Computed values

With r2SCAN+rVV10, we obtain for an isolated Mo atom on suspended defect-free single-layer h-BN, strained 6% biaxially in tension (at the transition state for passing through) a deformation energy of the sheet of 9.71 eV. With r2SCAN+rVV10, we obtain for Ru single atom + 2 V_Se2 (adjacent columns) in free-standing 1H-MoSe2 monolayer (at the transition state for passing through) a deformation energy of the sheet of 2.65 eV. With r2SCAN+rVV10, we obtain for single Re atom on suspended single-layer 1T-PtSe2 with one V_Se in the top face (at the transition state for passing through) a deformation energy of the sheet of 3.52 eV. With r2SCAN+rVV10, we obtain for W single atom + 2 V_Se2 (adjacent columns) in free-standing 1H-MoSe2 monolayer (at the transition state for passing through) a deformation energy of the sheet of 1.36 eV. Calculations on K (single atom) / free-standing pristine 1L 1H-WS2 (at the transition state for passing through) with r2SCAN+rVV10 yield a deformation energy of the sheet of 9.01 eV. Calculations on an isolated H atom on a suspended pristine bilayer of hexagonal SiO2 (at the transition state for passing through) with r2SCAN+rVV10 yield a sheet deformation energy of 0.00 eV and a net spin magnetic moment μs of 1 μB. With r2SCAN+rVV10, we obtain for one Cs atom on free-standing graphene with a single C vacancy whose 3 rim atoms are replaced by N (at the transition state for passing through) a deformation energy of the sheet of 9.28 eV. With r2SCAN+rVV10, we obtain for one W atom on free-standing monolayer 1T-PtS2 with one S vacancy in the upper face (at the transition state for passing through) a deformation energy of the sheet of 0.35 eV.